Relaxed structures from a DFT study of Sn at the (10-13)[1-210] symmetric tilt grain boundary in hcp Ru

They can include metastable forms and reference structures, such as a clean host or a free molecule. Learned potentials proposed many of the starting structures, and made any amorphous part.

A periodic cell (Ru131Sn), relaxed in r2SCAN with the first 18 atoms held:
132
Lattice="8.1123 0 0 4.0562 8.2173 0 0 0 26.9493" pbc="T T T"
Ru 2.028 3.546 0
Ru 4.732 3.546 0
Ru 7.436 3.546 0
Ru 4.732 7.315 0
Ru 7.436 7.315 0
Ru 10.14 7.315 0
Ru 2.028 1.068 1.256
Ru 4.732 1.068 1.256
Ru 7.436 1.068 1.256
Ru 3.38 5.482 1.331
Ru 6.084 5.482 1.331
Ru 8.788 5.482 1.331
Ru 3.38 5.482 25.618
Ru 6.084 5.482 25.618
Ru 8.788 5.482 25.618
Ru 2.028 1.068 25.694
Ru 4.732 1.068 25.694
Ru 7.436 1.068 25.694
Ru 3.378 3.077 2.321
Ru 6.082 3.079 2.318
Ru 8.787 3.08 2.318
Ru 4.733 7.537 2.613
Ru 7.436 7.536 2.614
Ru 10.14 7.537 2.613
Ru 4.732 5.096 3.569
Ru 7.435 5.097 3.569
Ru 10.138 5.096 3.569
Ru 2.028 1.342 3.832
Ru 4.732 1.342 3.832
Ru 7.437 1.34 3.836
Ru 6.083 7.102 4.809
Ru 8.787 7.102 4.808
Ru 11.491 7.103 4.806
Ru 3.38 3.337 4.989
Ru 6.085 3.336 4.991
Ru 8.788 3.335 4.99
Ru 0.677 0.892 6.021
Ru 3.379 0.884 6.027
Ru 6.082 0.892 6.021
Ru 4.73 5.328 6.211
Ru 7.437 5.324 6.221
Ru 10.143 5.328 6.211
Ru 2.027 2.89 7.233
Ru 4.732 2.889 7.233
Ru 7.436 2.887 7.237
Ru 6.085 7.325 7.431
Ru 8.789 7.325 7.431
Ru 11.494 7.325 7.425
Ru 6.08 4.876 8.446
Ru 8.792 4.876 8.446
Ru 3.38 4.884 8.454
Ru 0.675 1.114 8.643
Ru 3.381 1.109 8.645
Ru 6.087 1.113 8.643
Ru 4.725 6.882 9.616
Ru 7.436 6.873 9.625
Ru 10.147 6.882 9.616
Ru 2.03 3.122 9.877
Ru 4.731 3.121 9.877
Ru 7.437 3.106 9.889
Ru 2.016 0.701 10.846
Ru 4.745 0.7 10.846
Ru 7.437 0.665 10.857
Ru 8.808 5.15 11.067
Ru 6.067 5.15 11.067
Ru 3.382 5.124 11.152
Ru 3.38 2.722 12.129
Ru 6.074 2.682 12.105
Ru 8.797 2.682 12.105
Ru 4.742 7.135 12.215
Ru 10.134 7.135 12.215
Ru 7.437 7.197 12.175
Ru 2.033 0.869 13.475
Ru 4.732 0.868 13.475
Ru 7.436 0.887 13.474
Ru 4.649 4.662 13.476
Sn 7.436 4.741 13.474
Ru 10.221 4.661 13.475
Ru 4.74 7.136 14.735
Ru 10.133 7.136 14.735
Ru 3.381 2.72 14.822
Ru 6.075 2.681 14.845
Ru 8.798 2.68 14.845
Ru 7.436 7.198 14.775
Ru 3.381 5.125 15.798
Ru 8.808 5.15 15.882
Ru 6.067 5.152 15.882
Ru 2.016 0.7 16.104
Ru 4.745 0.7 16.105
Ru 7.437 0.666 16.092
Ru 2.03 3.122 17.072
Ru 4.731 3.121 17.072
Ru 7.437 3.105 17.06
Ru 4.725 6.88 17.334
Ru 7.436 6.872 17.325
Ru 10.147 6.881 17.334
Ru 0.674 1.114 18.307
Ru 3.381 1.108 18.305
Ru 6.086 1.113 18.307
Ru 3.38 4.882 18.495
Ru 6.079 4.875 18.504
Ru 8.792 4.875 18.505
Ru 6.085 7.325 19.519
Ru 8.789 7.325 19.518
Ru 11.493 7.326 19.524
Ru 2.027 2.888 19.717
Ru 4.733 2.888 19.717
Ru 7.436 2.887 19.713
Ru 4.73 5.328 20.739
Ru 7.436 5.325 20.728
Ru 10.142 5.328 20.738
Ru 0.677 0.891 20.929
Ru 3.379 0.883 20.923
Ru 6.082 0.891 20.93
Ru 3.38 3.337 21.96
Ru 6.085 3.336 21.959
Ru 8.789 3.336 21.959
Ru 6.084 7.101 22.141
Ru 8.787 7.101 22.141
Ru 11.492 7.103 22.144
Ru 2.028 1.343 23.117
Ru 4.732 1.343 23.118
Ru 7.437 1.341 23.113
Ru 4.733 5.097 23.381
Ru 7.436 5.096 23.381
Ru 10.139 5.097 23.381
Ru 4.732 7.537 24.336
Ru 7.436 7.536 24.336
Ru 10.14 7.537 24.336
Ru 3.378 3.077 24.629
Ru 6.082 3.079 24.632
Ru 8.787 3.079 24.631

A periodic cell (Ru131Sn), relaxed in r2SCAN with the first 18 atoms held:
132
Lattice="8.1123 0 0 4.0562 8.2173 0 0 0 26.9493" pbc="T T T"
Ru 2.028 3.546 0
Ru 4.732 3.546 0
Ru 7.436 3.546 0
Ru 4.732 7.315 0
Ru 7.436 7.315 0
Ru 10.14 7.315 0
Ru 2.028 1.068 1.256
Ru 4.732 1.068 1.256
Ru 7.436 1.068 1.256
Ru 3.38 5.482 1.331
Ru 6.084 5.482 1.331
Ru 8.788 5.482 1.331
Ru 3.38 5.482 25.618
Ru 6.084 5.482 25.618
Ru 8.788 5.482 25.618
Ru 2.028 1.068 25.694
Ru 4.732 1.068 25.694
Ru 7.436 1.068 25.694
Ru 3.378 3.083 2.318
Ru 6.081 3.079 2.32
Ru 8.786 3.08 2.319
Ru 4.731 7.539 2.614
Ru 7.436 7.538 2.614
Ru 10.141 7.539 2.614
Ru 4.73 5.099 3.565
Ru 7.435 5.099 3.569
Ru 10.142 5.1 3.565
Ru 2.028 1.346 3.833
Ru 4.732 1.345 3.833
Ru 7.436 1.343 3.836
Ru 6.082 7.102 4.808
Ru 8.788 7.102 4.808
Ru 11.491 7.103 4.812
Ru 3.38 3.328 5.006
Ru 6.084 3.339 4.99
Ru 8.789 3.339 4.989
Ru 0.674 0.889 6.028
Ru 3.379 0.889 6.029
Ru 6.085 0.889 6.028
Ru 4.732 5.331 6.215
Ru 7.437 5.33 6.219
Ru 10.141 5.331 6.215
Ru 2.029 2.894 7.234
Ru 4.731 2.894 7.234
Ru 7.436 2.894 7.233
Ru 6.078 7.326 7.418
Ru 8.797 7.327 7.419
Ru 11.493 7.322 7.444
Ru 3.38 4.882 8.467
Ru 6.082 4.886 8.455
Ru 8.79 4.887 8.456
Ru 0.677 1.119 8.632
Ru 6.086 1.117 8.632
Ru 3.381 1.117 8.655
Ru 4.738 6.886 9.629
Ru 7.437 6.896 9.593
Ru 10.134 6.886 9.629
Ru 2.02 3.135 9.878
Ru 4.742 3.135 9.878
Ru 7.437 3.132 9.901
Ru 2.006 0.724 10.818
Ru 4.755 0.723 10.818
Ru 7.436 0.702 10.829
Ru 6.04 5.077 11.108
Ru 8.835 5.077 11.109
Ru 3.382 5.126 11.157
Ru 3.38 2.707 12.144
Ru 6.082 2.717 12.149
Ru 8.789 2.717 12.149
Ru 4.652 7.142 12.209
Ru 10.224 7.139 12.21
Sn 7.437 7.061 12.275
Ru 1.995 0.927 13.522
Ru 4.766 0.927 13.522
Ru 7.437 0.873 13.471
Ru 7.434 4.614 13.538
Ru 4.73 4.667 13.486
Ru 10.137 4.667 13.486
Ru 4.747 7.136 14.735
Ru 10.125 7.137 14.735
Ru 3.379 2.733 14.811
Ru 6.079 2.72 14.816
Ru 8.793 2.719 14.816
Ru 7.437 7.135 14.846
Ru 3.381 5.126 15.812
Ru 6.084 5.12 15.814
Ru 8.79 5.119 15.813
Ru 2.017 0.681 16.113
Ru 4.743 0.681 16.113
Ru 7.436 0.667 16.105
Ru 2.032 3.116 17.07
Ru 4.729 3.115 17.07
Ru 7.437 3.107 17.057
Ru 4.729 6.875 17.327
Ru 7.436 6.869 17.348
Ru 10.143 6.875 17.327
Ru 0.676 1.111 18.307
Ru 3.38 1.115 18.31
Ru 6.085 1.112 18.307
Ru 3.379 4.877 18.49
Ru 6.085 4.872 18.488
Ru 8.786 4.872 18.488
Ru 6.081 7.319 19.52
Ru 8.792 7.319 19.52
Ru 11.493 7.321 19.517
Ru 2.028 2.884 19.714
Ru 4.733 2.884 19.714
Ru 7.436 2.888 19.718
Ru 4.732 5.325 20.732
Ru 7.436 5.325 20.731
Ru 10.14 5.325 20.731
Ru 0.674 0.888 20.928
Ru 3.379 0.886 20.928
Ru 6.084 0.889 20.929
Ru 3.381 3.334 21.958
Ru 6.084 3.334 21.957
Ru 8.789 3.334 21.957
Ru 6.083 7.098 22.137
Ru 8.788 7.098 22.137
Ru 11.491 7.098 22.138
Ru 2.027 1.338 23.115
Ru 4.732 1.339 23.115
Ru 7.436 1.339 23.116
Ru 4.732 5.094 23.38
Ru 7.436 5.095 23.38
Ru 10.139 5.094 23.379
Ru 4.732 7.536 24.335
Ru 7.436 7.536 24.334
Ru 10.14 7.536 24.336
Ru 3.378 3.079 24.631
Ru 6.082 3.079 24.631
Ru 8.786 3.079 24.631

A periodic cell (Ru131Sn), relaxed in r2SCAN with the first 18 atoms held:
132
Lattice="8.1123 0 0 4.0562 8.2173 0 0 0 26.9493" pbc="T T T"
Ru 2.028 3.546 0
Ru 4.732 3.546 0
Ru 7.436 3.546 0
Ru 4.732 7.315 0
Ru 7.436 7.315 0
Ru 10.14 7.315 0
Ru 2.028 1.068 1.256
Ru 4.732 1.068 1.256
Ru 7.436 1.068 1.256
Ru 3.38 5.482 1.331
Ru 6.084 5.482 1.331
Ru 8.788 5.482 1.331
Ru 3.38 5.482 25.618
Ru 6.084 5.482 25.618
Ru 8.788 5.482 25.618
Ru 2.028 1.068 25.694
Ru 4.732 1.068 25.694
Ru 7.436 1.068 25.694
Ru 3.379 3.083 2.314
Ru 6.082 3.082 2.313
Ru 8.787 3.081 2.318
Ru 4.732 7.539 2.615
Ru 7.437 7.54 2.612
Ru 10.14 7.54 2.613
Ru 4.731 5.099 3.571
Ru 7.434 5.098 3.566
Ru 10.142 5.098 3.567
Ru 2.029 1.346 3.831
Ru 4.733 1.334 3.843
Ru 7.437 1.346 3.832
Ru 6.083 7.103 4.815
Ru 8.787 7.104 4.813
Ru 11.492 7.103 4.814
Ru 3.382 3.338 4.989
Ru 6.083 3.339 4.988
Ru 8.789 3.34 4.99
Ru 0.676 0.899 6.021
Ru 3.382 0.895 6.025
Ru 6.082 0.895 6.025
Ru 4.733 5.332 6.223
Ru 7.429 5.333 6.205
Ru 10.149 5.333 6.206
Ru 2.031 2.899 7.231
Ru 4.733 2.894 7.241
Ru 7.435 2.898 7.231
Ru 6.078 7.332 7.422
Ru 8.79 7.325 7.438
Ru 11.501 7.331 7.422
Ru 8.789 4.901 8.399
Ru 3.38 4.889 8.464
Ru 6.085 4.889 8.464
Ru 3.372 1.138 8.646
Ru 6.096 1.137 8.646
Ru 0.678 1.127 8.652
Ru 4.733 6.883 9.619
Ru 7.417 6.921 9.589
Ru 10.161 6.92 9.59
Ru 2.059 3.089 9.879
Ru 4.734 3.126 9.903
Ru 7.408 3.088 9.879
Ru 2.027 0.687 10.857
Ru 4.733 0.678 10.856
Ru 7.439 0.686 10.857
Ru 3.446 5.125 11.161
Ru 6.024 5.126 11.16
Sn 8.79 5.104 11.18
Ru 8.789 2.645 12.196
Ru 3.376 2.72 12.156
Ru 6.087 2.721 12.156
Ru 4.735 7.146 12.219
Ru 7.407 7.194 12.244
Ru 10.173 7.194 12.245
Ru 2.053 0.858 13.489
Ru 4.734 0.878 13.482
Ru 7.413 0.858 13.489
Ru 4.729 4.653 13.496
Ru 7.399 4.667 13.587
Ru 10.173 4.666 13.587
Ru 4.732 7.134 14.746
Ru 3.387 2.715 14.834
Ru 6.078 2.715 14.835
Ru 8.788 2.733 14.819
Ru 7.431 7.125 14.754
Ru 10.145 7.126 14.755
Ru 3.385 5.117 15.822
Ru 6.082 5.118 15.823
Ru 8.79 5.117 15.834
Ru 2.028 0.665 16.112
Ru 4.732 0.662 16.114
Ru 7.436 0.665 16.112
Ru 2.029 3.104 17.07
Ru 4.732 3.104 17.072
Ru 7.436 3.104 17.07
Ru 4.732 6.859 17.328
Ru 7.437 6.866 17.341
Ru 10.14 6.866 17.342
Ru 0.676 1.107 18.313
Ru 3.379 1.103 18.311
Ru 6.085 1.103 18.311
Ru 3.38 4.87 18.497
Ru 6.083 4.87 18.497
Ru 8.788 4.867 18.491
Ru 6.084 7.315 19.522
Ru 8.789 7.316 19.528
Ru 11.494 7.315 19.522
Ru 2.028 2.878 19.717
Ru 4.732 2.877 19.717
Ru 7.436 2.879 19.716
Ru 4.732 5.319 20.733
Ru 7.436 5.321 20.736
Ru 10.14 5.32 20.736
Ru 0.675 0.883 20.928
Ru 3.379 0.884 20.93
Ru 6.084 0.884 20.93
Ru 3.38 3.33 21.958
Ru 6.085 3.33 21.958
Ru 8.789 3.332 21.959
Ru 6.083 7.094 22.141
Ru 8.788 7.094 22.139
Ru 11.492 7.095 22.141
Ru 2.028 1.335 23.116
Ru 4.733 1.338 23.117
Ru 7.436 1.336 23.116
Ru 4.732 5.091 23.382
Ru 7.436 5.092 23.382
Ru 10.14 5.092 23.382
Ru 4.732 7.534 24.336
Ru 7.436 7.534 24.335
Ru 10.14 7.534 24.336
Ru 3.378 3.078 24.631
Ru 6.082 3.078 24.632
Ru 8.787 3.077 24.631

A periodic cell (Ru131Sn), relaxed in r2SCAN with the first 18 atoms held:
132
Lattice="8.1123 0 0 4.0562 8.2173 0 0 0 26.9493" pbc="T T T"
Ru 2.028 3.546 0
Ru 4.732 3.546 0
Ru 7.436 3.546 0
Ru 4.732 7.315 0
Ru 7.436 7.315 0
Ru 10.14 7.315 0
Ru 2.028 1.068 1.256
Ru 4.732 1.068 1.256
Ru 7.436 1.068 1.256
Ru 3.38 5.482 1.331
Ru 6.084 5.482 1.331
Ru 8.788 5.482 1.331
Ru 3.38 5.482 25.618
Ru 6.084 5.482 25.618
Ru 8.788 5.482 25.618
Ru 2.028 1.068 25.694
Ru 4.732 1.068 25.694
Ru 7.436 1.068 25.694
Ru 3.377 3.08 2.317
Ru 6.083 3.08 2.317
Ru 8.786 3.08 2.318
Ru 4.732 7.538 2.613
Ru 7.437 7.538 2.612
Ru 10.14 7.538 2.611
Ru 4.732 5.099 3.564
Ru 7.437 5.1 3.565
Ru 10.139 5.1 3.564
Ru 2.029 1.34 3.832
Ru 4.732 1.344 3.826
Ru 7.437 1.34 3.832
Ru 6.085 7.104 4.806
Ru 8.788 7.095 4.817
Ru 11.49 7.105 4.805
Ru 3.382 3.336 4.984
Ru 6.084 3.337 4.985
Ru 8.789 3.333 4.996
Ru 0.675 0.889 6.024
Ru 3.38 0.89 6.017
Ru 6.083 0.889 6.017
Ru 4.733 5.331 6.207
Ru 7.437 5.327 6.217
Ru 10.142 5.327 6.216
Ru 2.031 2.887 7.218
Ru 4.733 2.892 7.233
Ru 7.435 2.887 7.218
Ru 6.086 7.321 7.431
Ru 8.79 7.322 7.428
Ru 11.494 7.321 7.431
Ru 3.388 4.89 8.445
Ru 6.077 4.891 8.444
Ru 8.789 4.872 8.462
Ru 0.678 1.116 8.639
Ru 3.384 1.116 8.634
Ru 6.084 1.116 8.634
Ru 4.733 6.869 9.629
Ru 7.424 6.895 9.622
Ru 10.154 6.895 9.622
Ru 2.051 3.131 9.831
Ru 7.416 3.13 9.832
Ru 4.734 3.135 9.877
Ru 2.04 0.642 10.827
Ru 7.427 0.641 10.827
Ru 4.733 0.699 10.85
Ru 3.371 5.129 11.147
Ru 6.098 5.129 11.147
Ru 8.791 5.197 11.053
Ru 3.441 2.731 12.146
Ru 6.023 2.732 12.147
Sn 8.789 2.734 12.174
Ru 4.734 7.137 12.215
Ru 7.446 7.137 12.207
Ru 10.135 7.137 12.207
Ru 2.08 0.794 13.522
Ru 7.389 0.794 13.523
Ru 4.734 0.861 13.492
Ru 4.73 4.667 13.481
Ru 7.394 4.727 13.554
Ru 10.177 4.726 13.555
Ru 3.377 2.722 14.819
Ru 6.088 2.721 14.819
Ru 4.732 7.163 14.765
Ru 7.419 7.155 14.753
Ru 10.159 7.155 14.752
Ru 8.788 2.735 14.893
Ru 3.386 5.123 15.834
Ru 6.082 5.123 15.835
Ru 8.789 5.12 15.824
Ru 2.028 0.686 16.123
Ru 4.733 0.671 16.116
Ru 7.437 0.687 16.124
Ru 2.035 3.12 17.079
Ru 4.733 3.111 17.056
Ru 7.43 3.12 17.079
Ru 4.732 6.873 17.337
Ru 7.44 6.868 17.33
Ru 10.136 6.867 17.33
Ru 0.677 1.115 18.323
Ru 3.382 1.112 18.316
Ru 6.083 1.112 18.316
Ru 3.382 4.875 18.494
Ru 6.08 4.876 18.495
Ru 8.787 4.879 18.501
Ru 6.085 7.324 19.526
Ru 8.789 7.317 19.519
Ru 11.492 7.323 19.525
Ru 2.029 2.886 19.723
Ru 4.732 2.887 19.718
Ru 7.436 2.886 19.723
Ru 4.732 5.326 20.735
Ru 7.435 5.327 20.737
Ru 10.141 5.327 20.738
Ru 0.675 0.888 20.931
Ru 3.38 0.889 20.932
Ru 6.083 0.889 20.933
Ru 3.381 3.334 21.959
Ru 6.085 3.334 21.959
Ru 8.789 3.335 21.963
Ru 6.084 7.099 22.142
Ru 8.788 7.1 22.144
Ru 11.492 7.099 22.142
Ru 2.028 1.34 23.118
Ru 4.732 1.338 23.116
Ru 7.436 1.34 23.118
Ru 4.732 5.095 23.382
Ru 7.435 5.095 23.382
Ru 10.14 5.095 23.381
Ru 4.732 7.536 24.337
Ru 7.436 7.536 24.337
Ru 10.14 7.536 24.337
Ru 3.378 3.079 24.633
Ru 6.082 3.079 24.633
Ru 8.787 3.078 24.632

A periodic cell (Ru131Sn), relaxed in r2SCAN with the first 18 atoms held:
132
Lattice="8.1123 0 0 4.0562 8.2173 0 0 0 26.9493" pbc="T T T"
Ru 2.028 3.546 0
Ru 4.732 3.546 0
Ru 7.436 3.546 0
Ru 4.732 7.315 0
Ru 7.436 7.315 0
Ru 10.14 7.315 0
Ru 2.028 1.068 1.256
Ru 4.732 1.068 1.256
Ru 7.436 1.068 1.256
Ru 3.38 5.482 1.331
Ru 6.084 5.482 1.331
Ru 8.788 5.482 1.331
Ru 3.38 5.482 25.618
Ru 6.084 5.482 25.618
Ru 8.788 5.482 25.618
Ru 2.028 1.068 25.694
Ru 4.732 1.068 25.694
Ru 7.436 1.068 25.694
Ru 3.379 3.078 2.317
Ru 6.082 3.08 2.319
Ru 8.786 3.079 2.316
Ru 4.732 7.539 2.613
Ru 7.437 7.539 2.613
Ru 10.141 7.532 2.62
Ru 4.733 5.096 3.571
Ru 7.434 5.096 3.571
Ru 10.14 5.098 3.569
Ru 2.028 1.342 3.832
Ru 4.734 1.341 3.832
Ru 7.435 1.342 3.832
Ru 6.083 7.104 4.811
Ru 8.79 7.101 4.814
Ru 11.489 7.101 4.814
Ru 3.391 3.336 4.98
Ru 6.085 3.335 4.998
Ru 8.779 3.336 4.98
Ru 0.674 0.893 6.018
Ru 3.381 0.893 6.018
Ru 6.084 0.89 6.031
Ru 4.739 5.328 6.209
Ru 7.429 5.329 6.208
Ru 10.141 5.323 6.232
Ru 2.029 2.894 7.166
Ru 4.733 2.892 7.238
Ru 7.436 2.892 7.239
Ru 6.085 7.332 7.444
Ru 8.778 7.343 7.439
Ru 11.505 7.342 7.439
Ru 3.405 4.927 8.419
Ru 8.763 4.929 8.418
Ru 6.084 4.884 8.461
Ru 0.647 1.077 8.634
Ru 3.411 1.077 8.634
Ru 6.085 1.118 8.666
Ru 4.729 6.875 9.645
Ru 7.439 6.875 9.645
Ru 10.14 6.875 9.638
Sn 2.028 3.129 9.902
Ru 4.795 3.116 9.905
Ru 7.375 3.117 9.904
Ru 2.028 0.622 10.92
Ru 4.729 0.676 10.871
Ru 7.441 0.676 10.872
Ru 6.085 5.13 11.161
Ru 3.395 5.184 11.202
Ru 8.776 5.184 11.201
Ru 3.396 2.723 12.232
Ru 6.083 2.729 12.173
Ru 8.772 2.723 12.233
Ru 4.717 7.125 12.247
Ru 7.454 7.125 12.247
Ru 10.142 7.151 12.232
Ru 2.027 0.932 13.494
Ru 4.743 0.89 13.509
Ru 7.427 0.889 13.51
Ru 4.734 4.666 13.512
Ru 7.43 4.667 13.511
Ru 10.138 4.667 13.512
Ru 3.388 2.721 14.848
Ru 6.084 2.725 14.83
Ru 8.779 2.721 14.847
Ru 4.722 7.133 14.752
Ru 7.447 7.133 14.751
Ru 10.141 7.141 14.755
Ru 3.384 5.126 15.819
Ru 6.085 5.129 15.82
Ru 8.786 5.126 15.818
Ru 2.028 0.658 16.11
Ru 4.733 0.671 16.117
Ru 7.436 0.671 16.117
Ru 2.029 3.103 17.065
Ru 4.734 3.114 17.078
Ru 7.435 3.114 17.078
Ru 4.732 6.868 17.334
Ru 7.436 6.868 17.334
Ru 10.14 6.867 17.335
Ru 0.678 1.11 18.312
Ru 3.379 1.11 18.313
Ru 6.085 1.109 18.313
Ru 3.379 4.874 18.497
Ru 6.083 4.876 18.497
Ru 8.788 4.875 18.496
Ru 6.085 7.32 19.521
Ru 8.788 7.321 19.523
Ru 11.494 7.32 19.522
Ru 2.028 2.884 19.717
Ru 4.731 2.884 19.719
Ru 7.437 2.884 19.72
Ru 4.731 5.322 20.735
Ru 7.436 5.323 20.735
Ru 10.14 5.322 20.733
Ru 0.675 0.886 20.93
Ru 3.379 0.886 20.93
Ru 6.083 0.884 20.929
Ru 3.381 3.333 21.96
Ru 6.085 3.332 21.959
Ru 8.789 3.333 21.96
Ru 6.083 7.096 22.14
Ru 8.787 7.097 22.14
Ru 11.492 7.097 22.14
Ru 2.028 1.337 23.116
Ru 4.732 1.338 23.117
Ru 7.436 1.338 23.117
Ru 4.731 5.094 23.381
Ru 7.436 5.094 23.381
Ru 10.14 5.093 23.381
Ru 4.732 7.535 24.336
Ru 7.436 7.535 24.336
Ru 10.14 7.535 24.337
Ru 3.378 3.078 24.632
Ru 6.082 3.078 24.631
Ru 8.787 3.078 24.633

A periodic cell (Ru131Sn), relaxed in r2SCAN with the first 18 atoms held:
132
Lattice="8.1123 0 0 4.0562 8.2173 0 0 0 26.9493" pbc="T T T"
Ru 2.028 3.546 0
Ru 4.732 3.546 0
Ru 7.436 3.546 0
Ru 4.732 7.315 0
Ru 7.436 7.315 0
Ru 10.14 7.315 0
Ru 2.028 1.068 1.256
Ru 4.732 1.068 1.256
Ru 7.436 1.068 1.256
Ru 3.38 5.482 1.331
Ru 6.084 5.482 1.331
Ru 8.788 5.482 1.331
Ru 3.38 5.482 25.618
Ru 6.084 5.482 25.618
Ru 8.788 5.482 25.618
Ru 2.028 1.068 25.694
Ru 4.732 1.068 25.694
Ru 7.436 1.068 25.694
Ru 3.378 3.079 2.319
Ru 6.082 3.079 2.32
Ru 8.786 3.079 2.319
Ru 4.733 7.537 2.615
Ru 7.436 7.537 2.615
Ru 10.141 7.535 2.615
Ru 4.731 5.097 3.569
Ru 7.436 5.098 3.57
Ru 10.14 5.098 3.569
Ru 2.029 1.341 3.833
Ru 4.733 1.342 3.835
Ru 7.437 1.342 3.835
Ru 6.084 7.101 4.813
Ru 8.789 7.102 4.809
Ru 11.49 7.102 4.809
Ru 3.382 3.338 4.992
Ru 6.085 3.337 4.991
Ru 8.788 3.338 4.991
Ru 0.674 0.89 6.022
Ru 3.381 0.89 6.021
Ru 6.083 0.89 6.028
Ru 4.732 5.328 6.217
Ru 7.438 5.328 6.217
Ru 10.141 5.321 6.228
Ru 2.028 2.889 7.233
Ru 4.735 2.886 7.237
Ru 7.435 2.886 7.236
Ru 6.086 7.329 7.427
Ru 8.79 7.324 7.43
Ru 11.494 7.324 7.43
Ru 3.379 4.88 8.459
Ru 6.085 4.884 8.46
Ru 8.79 4.881 8.459
Ru 0.67 1.117 8.634
Ru 3.39 1.117 8.633
Ru 6.086 1.111 8.659
Ru 4.734 6.883 9.619
Ru 7.436 6.884 9.619
Ru 10.141 6.876 9.63
Ru 2.03 3.111 9.885
Ru 4.738 3.123 9.871
Ru 7.433 3.123 9.871
Ru 2.03 0.673 10.808
Ru 4.726 0.686 10.85
Ru 7.444 0.686 10.85
Ru 6.087 5.147 11.14
Ru 3.394 5.151 11.132
Ru 8.779 5.152 11.133
Ru 6.084 2.744 12.13
Ru 3.401 2.786 12.092
Ru 8.768 2.786 12.092
Ru 4.691 7.092 12.219
Ru 7.482 7.092 12.219
Ru 10.143 7.153 12.207
Sn 2.03 0.9 13.475
Ru 4.833 0.882 13.475
Ru 7.341 0.885 13.475
Ru 4.722 4.658 13.475
Ru 7.443 4.658 13.475
Ru 10.14 4.66 13.475
Ru 4.69 7.093 14.731
Ru 7.481 7.093 14.731
Ru 10.141 7.154 14.743
Ru 6.085 2.742 14.82
Ru 3.402 2.785 14.858
Ru 8.768 2.786 14.857
Ru 6.086 5.146 15.81
Ru 3.394 5.15 15.816
Ru 8.778 5.152 15.816
Ru 2.029 0.674 16.142
Ru 4.725 0.686 16.1
Ru 7.444 0.686 16.1
Ru 2.029 3.112 17.064
Ru 4.738 3.123 17.079
Ru 7.432 3.123 17.079
Ru 4.733 6.883 17.331
Ru 7.436 6.883 17.331
Ru 10.141 6.874 17.32
Ru 0.668 1.116 18.316
Ru 3.39 1.117 18.316
Ru 6.085 1.112 18.29
Ru 3.378 4.88 18.491
Ru 6.084 4.883 18.491
Ru 8.79 4.881 18.49
Ru 6.085 7.329 19.523
Ru 8.789 7.325 19.519
Ru 11.494 7.325 19.519
Ru 2.028 2.888 19.716
Ru 4.734 2.885 19.713
Ru 7.435 2.886 19.713
Ru 4.731 5.328 20.733
Ru 7.437 5.328 20.732
Ru 10.141 5.321 20.722
Ru 0.674 0.89 20.929
Ru 3.381 0.89 20.928
Ru 6.084 0.89 20.922
Ru 3.381 3.338 21.957
Ru 6.085 3.338 21.957
Ru 8.788 3.338 21.958
Ru 6.084 7.1 22.137
Ru 8.79 7.102 22.141
Ru 11.491 7.102 22.141
Ru 2.028 1.342 23.117
Ru 4.732 1.342 23.115
Ru 7.437 1.342 23.115
Ru 4.731 5.097 23.38
Ru 7.436 5.098 23.38
Ru 10.14 5.098 23.382
Ru 4.732 7.537 24.335
Ru 7.436 7.537 24.335
Ru 10.141 7.536 24.334
Ru 3.378 3.08 24.631
Ru 6.082 3.079 24.629
Ru 8.786 3.079 24.631
